## reaction PH* → H* + P* on Al/Cu-terminated η2-CuAl(001) (axes b < c < a)
optB88-vdW//rev-vdW-DF2 results
remark: the same calculation in rev-vdW-DF2 missed its lab check
forward activation barrier from the adsorbed reactant: 0.51 eV

## step 1,3-cyclohexadiene* → cyclo[CH2CHCHCHCHCH]* + H* on Ru(0001) bearing a precoverage of 4.9 C2H5 per nm², 1.02 nm² cell, chd: 1,3-cyclohexadiene
optB88-vdW//rev-vdW-DF2 results
remark: the same calculation in rev-vdW-DF2 missed its lab check on clean surfaces' barriers; the layer has a lower arrangement that the search missed; the layer rearranges into a higher form than its reference, and a lower one may exist; the search may have missed a lower arrangement of the layer
forward activation barrier from the adsorbed reactant: 0.43 eV
transition-state destabilisation relative to the clean surface, both energies referenced to the gas (positive = less stable): 1.80 eV

## reaction Al(acac)(CH3)2* → Al(acac)(CH3)* + CH3* on Al/Ru-terminated RuAl(110), acac: acetylacetonate
RPBE//rev-vdW-DF2 results
forward activation barrier from the adsorbed reactant: 0.05 eV
transition-state energy referenced to the vapor-phase reactant: 0.10 eV

## SiH3CH2CHCH2* dissociation to SiH2CH2CHCH2* + H* on the CoSi2(110) surface exposing both Co and Si
rev-vdW-DF2 results
remark: this method missed its lab check; it probably has a faster way to split; the saddle is mainly another motion than the bond's breaking
forward activation barrier from the adsorbed reactant: 0.51 eV
transition-state energy referenced to the vapor-phase reactant: -0.85 eV

## dissociation of adsorbed SiClI3 into SiClI2* and I* on Si-terminated Mo5Si3(110)
r²SCAN+rVV10//rev-vdW-DF2 results
remark: the same calculation in rev-vdW-DF2 missed its lab check
forward activation barrier from the adsorbed reactant: 1.32 eV
transition-state energy referenced to the vapor-phase reactant: -1.13 eV

## dissociation of adsorbed NH3 into NH2* and H* on Al-terminated NiAl(100)
RPBE//rev-vdW-DF2 results
forward activation barrier from the adsorbed reactant: 0.90 eV
transition-state energy referenced to the vapor-phase reactant: -0.01 eV

## elementary step SiH3N(CH3)2* → N(CH3)2* + SiH3* on the Co/Si termination of CoSi(100) in the presence of 13.7 preadsorbed Si atoms/nm², 1.17 nm² of surface per periodic cell
rev-vdW-DF2 results
remark: this method missed its lab check on clean surfaces' barriers
forward activation barrier from the adsorbed reactant: 0.43 eV
transition-state energy referenced to the vapor-phase reactant: -0.53 eV

## Hf(NH2)F* dissociation to Hf(NH)F* + H* on the HfN(100) surface exposing both Hf and N
rev-vdW-DF2 results
remark: this method missed its lab check; the barrier may be too low, as DFT didn't follow the whole path
forward activation barrier from the adsorbed reactant: 0.85 eV

## reaction Rh(EtCp)(cod)* → Rh(cod)* + (EtCp)* on Rh(100), cod: 1,5-cyclooctadiene
optB88-vdW//rev-vdW-DF2 results
remark: the same calculation in rev-vdW-DF2 missed its lab check; an adsorbed state has a lower form, perhaps behind a barrier; only an estimate, as no saddle converged
forward activation barrier from the adsorbed reactant: 0.36 eV

## PH3* → PH2* + H* step on a θ-CuAl2(101) slab with mixed Al/Cu termination
optB88-vdW//rev-vdW-DF2 results
remark: the same calculation in rev-vdW-DF2 missed its lab check
forward activation barrier from the adsorbed reactant: 0.77 eV
transition-state energy referenced to the vapor-phase reactant: 0.20 eV

## the reaction ScCp3* → Sc(cyclo[CCHCHCHCH])Cp2* + H* on Al/Sc-terminated Al3Sc(111) precovered with 3.4 C2H5 per nm², 2.03 nm² cell
r²SCAN+rVV10//rev-vdW-DF2 results
remark: the same calculation in rev-vdW-DF2 missed its lab check on clean surfaces' barriers; the layer rearranges into a higher form than its reference, and a lower one may exist; the surface itself rearranges
forward activation barrier from the adsorbed reactant: 0.93 eV

## the reaction CH3CH2I* → C2H5* + I* on Mo(110) precovered with 1.7 C6H6 per nm², 1.75 nm² cell
rev-vdW-DF2 results
remark: this method missed its lab check on clean surfaces' barriers; further bonds break past the saddle
forward activation barrier from the adsorbed reactant: 0.00 eV
transition-state energy relative to the separately adsorbed products: 2.05 eV

## HCN(ad) → CN(ad) + H(ad) on Al/Co-terminated CoAl(110) precovered with 14.3 × 10¹⁴ Al atoms/cm², 0.91 nm² of surface per periodic cell
r²SCAN+rVV10//rev-vdW-DF2 results
remark: the same calculation in rev-vdW-DF2 missed its lab check on clean surfaces' barriers; the slab's lower magnetic state isn't used
forward activation barrier from the adsorbed reactant: 1.39 eV
transition-state energy relative to the separately adsorbed products: 1.49 eV
transition-state energy referenced to the vapor-phase reactant: -0.27 eV
transition-state destabilisation relative to the clean surface, both energies referenced to the gas (positive = less stable): 1.35 eV

## the reaction CH2NH2* → CH2NH* + H* on Pt(111)
optB88-vdW//rev-vdW-DF2 results
remark: the same calculation in rev-vdW-DF2 missed its lab check
forward activation barrier from the adsorbed reactant: 1.30 eV

## reaction Al(CH3O)Cl* → AlCl* + CH3O* on Al-terminated D0₂₃-ZrAl3(110)
rev-vdW-DF2 results
remark: this method missed its lab check
forward activation barrier from the adsorbed reactant: 0.66 eV

## elementary step SiH3Cl* → SiH3* + Cl* on NiSi(111) (Ni/Si termination, CO precoverage 8.6 nm⁻²), 1.16 nm² of surface per periodic cell
r²SCAN+rVV10//rev-vdW-DF2 results
remark: the same calculation in rev-vdW-DF2 missed its lab check on clean surfaces' barriers; the surface itself rearranges; the barrier may be too high, as the path starts above the reactants' lowest state; the layer rearranges into a higher form than its reference, and a lower one may exist
forward activation barrier from the adsorbed reactant: 2.31 eV